At the r2SCAN meta-GGA level, an O vacancy holding one H (charge 0; as H on metal; the missing O was bonded to 1 In, 1 Ga and 1 Zn; nearest metals Zn at 1.7 Å, In at 2.0 Å, Ga at 2.4 Å, Ga at 3.4 Å and Ga at 3.6 Å) in a-InGaZnO₄ model prepared by cooling at 3 K/ps (remark: not checked against measurements; a learned potential made the glass; this form is never the stable one in HSE06) shows a standard deviation of the whole ESR pattern from In, Ga and H hyperfine splittings of 240.7 mT, a standard deviation of the whole ESR pattern from In, Ga and H hyperfine splittings (without the nucleus that adds most) of 30.3 mT and a participation ratio of the spin (as a share of a cell of about 170 atoms) of 0.053.